Calculated properties

1. K(110) deposited on BAs(110): r2SCAN+rVV10 shortest distance across 3.05 Å, interface dipole -2.18 eV